Computed values

Crystal  Space group  Method  DOS near E_F (about ±0.2 eV) [states/eV per atom]
scandium titanium oxide ScTiO₃  R3m  LAK  0.484